Simulation summary

- GaN(0001) with 75% of the surface Ga atoms terminated by OH and 25% by H₂O, after replacement of 8.6 OH/nm² with Cl, removal of one surface atom as GaCl3(g), simulation cell with a 1.05 nm² cross-section parallel to the surface: RPBE//r2SCAN+rVV10 (remark: not checked against measurements; a rebuilt layer, which a real surface needn't reach; an upper bound; the polar slab has an unscreened field; the starting surface has a lower form) E_rem, lowest value among the sites found, any ligands sourced from the surface 0.76 eV
- initially bare HfO₂(1̄11) (monoclinic phase) + 1.5 HCl/nm² adsorbed, removal of one surface atom as H2O(g), simulation cell with a 1.31 nm² cross-section parallel to the surface: rev-vdW-DF2//r2SCAN+rVV10 (remark: not checked against measurements; an upper bound) E_rem, lowest value among the sites found, any ligands sourced from the surface 2.48 eV
- initially bare Ru(0001), after adsorbing 7.9 Br per nm², removal of one surface atom as RuBr4(g), 0.76 nm² cell: RPBE//r2SCAN+rVV10 (remark: not checked against measurements; an upper bound) E_rem, lowest value among the sites found, any ligands sourced from the surface 4.89 eV
- rearranged, initially bare β-Ga₂O₃(010) with 10.2 O/nm² each replaced by 2 F, removal of one surface atom as GaF3(g), simulation cell with a 1.37 nm² cross-section parallel to the surface: rev-vdW-DF2//r2SCAN+rVV10 (remark: not checked against measurements; a rebuilt layer, which a real surface needn't reach; an upper bound) E_rem, lowest value among the sites found, any ligands sourced from the surface 2.20 eV
- initially clean AlN(101̄0) after adsorption of 6.5 F atoms per nm², removal of one surface atom as AlF3(g), simulation cell with a 0.93 nm² cross-section parallel to the surface: HSE06//r2SCAN+rVV10 (remark: not checked against measurements; a rebuilt layer, which a real surface needn't reach; an upper bound) E_rem, lowest value among the sites found, any ligands sourced from the surface 6.90 eV
- initially bare Mo(110), after adsorbing 3.6 Cl per nm², removal of one surface atom as Mo(g), 0.84 nm² cell: r2SCAN+rVV10 (remark: not checked against measurements; an upper bound) E_rem, lowest value among the sites found, any ligands sourced from the surface 6.94 eV
- Si₀.₅Ge₀.₅(100)-(2×1) precovered with 1 ML Cl (one per dimer atom), after adsorptive uptake of 19.6 O/nm², removal of one surface atom as GeCl(g), simulation cell with a 1.23 nm² cross-section parallel to the surface: RPBE//r2SCAN+rVV10 (remark: not checked against measurements; a rebuilt layer, which a real surface needn't reach; an upper bound; one random arrangement of the alloy) E_rem, lowest value among the sites found, any ligands sourced from the surface 4.23 eV
- Cl-covered Cu(100) at a coverage of 7.9 Cl atoms/nm², starting from the clean surface, removal of one surface atom as CuCl2(g), simulation cell with a 1.01 nm² cross-section parallel to the surface: rev-vdW-DF2//r2SCAN+rVV10 (remark: not checked against measurements; an upper bound) E_rem, lowest value among the sites found, any ligands sourced from the surface 3.89 eV
- HBr/InP(110) (2.0 molecules nm⁻² adsorbed on the clean surface), removal of one surface atom as PBr3(g), simulation cell with a 1.47 nm² cross-section parallel to the surface: r2SCAN+rVV10 (remark: not checked against measurements; an upper bound) E_rem, lowest value among the sites found, any ligands sourced from the surface 6.18 eV
- dimer-reconstructed Si(100)-(2×1) surface, each dimer atom capped by one H, after uptake of 5.1 HF nm⁻², removal of one surface atom as SiF2(g), simulation cell with a 1.18 nm² cross-section parallel to the surface: RPBE//r2SCAN+rVV10 (remark: not checked against measurements; a rebuilt layer, which a real surface needn't reach; an upper bound) E_rem, lowest value among the sites found, any ligands sourced from the surface 1.52 eV
- α-Al₂O₃(0001) bearing 15.3 bridging OH groups per nm², after uptake of 1.5 HCl per nm², removal of one surface atom as H2O(g), simulation cell with a 1.37 nm² cross-section parallel to the surface: RPBE//r2SCAN+rVV10 (remark: not checked against measurements; an upper bound) E_rem, lowest value among the sites found, any ligands sourced from the surface 0.83 eV
- Br-covered Al(110) at a coverage of 6.7 Br atoms/nm², starting from the clean surface, removal of one surface atom as AlBr3(g), simulation cell with a 0.90 nm² cross-section parallel to the surface: r2SCAN+rVV10 (remark: not checked against measurements; an upper bound) E_rem, lowest value among the sites found, any ligands sourced from the surface 2.02 eV
- Ge(100)-p(2×2) + 12.5 Cl/nm², adsorbed on the bare buckled-dimer surface, removal of one surface atom as GeCl2(g), simulation cell with a 1.28 nm² cross-section parallel to the surface: rev-vdW-DF2//r2SCAN+rVV10 (remark: not checked against measurements; a rebuilt layer, which a real surface needn't reach; an upper bound) E_rem, lowest value among the sites found, any ligands sourced from the surface 1.35 eV
- rearranged form of amorphous SiO2 with F, after adsorbing 1.4 HF per nm², removal of one surface atom as SiF4(g), 1.45 nm² cell: RPBE//r2SCAN+rVV10 (remark: not checked against measurements; a rebuilt layer, which a real surface needn't reach; an upper bound; one patch of a glass that a learned potential made) E_rem, lowest value among the sites found, any ligands sourced from the surface 1.65 eV
- Br-covered Ir(111) at a coverage of 3.9 Br atoms/nm², starting from the clean surface, removal of one surface atom as Ir(g), simulation cell with a 0.76 nm² cross-section parallel to the surface: r2SCAN+rVV10 (remark: not checked against measurements; an upper bound) E_rem, lowest value among the sites found, any ligands sourced from the surface 8.48 eV
- initially bare Rh(100), after adsorbing 7.0 O per nm², removal of one surface atom as RhO2(g), 1.15 nm² cell: rev-vdW-DF2//r2SCAN+rVV10 (remark: not checked against measurements; an upper bound) E_rem, lowest value among the sites found, any ligands sourced from the surface 6.25 eV